{"formula": "WYN3", "sg": "C2/m", "case": "(010) slab, 7.1 Å film", "xc": "HSE06", "ionization potential [eV]": 5.3}
{"formula": "SnLa4Se3", "sg": "I4/mmm", "case": "(100) slab, 9.2 Å film", "xc": "r²SCAN", "work function [eV]": 2.8}
{"formula": "Pd4RhTi5", "sg": "P4/mmm", "case": "(101) slab, 8.4 Å film", "xc": "r²SCAN", "surface energy [J/m²]": 2.2}
{"formula": "Zr6CuGa2", "sg": "P31m", "case": "Cd substituting for Ga, 1 in 12", "xc": "LDA", "density of states within about 0.4 eV of the Fermi level [states/eV per atom]": 1.153}
{"formula": "orthorhombic SiS2", "case": "Ir_Si, 1 in 16", "xc": "HSE06", "remark": "doubtful", "calculated widest gap near the Fermi level [eV]": 1.464}
{"formula": "MgSb2F8", "case": "V_Sb^0 in a sheet, 33-atom cell, from the pure elements", "xc": "r²SCAN", "formation energy [eV]": 6.1}
{"formula": "C15 Co2Sc", "case": "V_Co^0, 24-atom cell, Sc-rich", "xc": "PBEsol", "formation energy [eV]": 1.6}
{"formula": "CuLi6B4O10", "sg": "P1", "case": "V_O^0 (site 4 of 10), 42-atom cell, from the pure elements", "xc": "HSE06", "remark": "doubtful: it includes the strain energy of another functional's geometry", "formation energy [eV]": 5.6}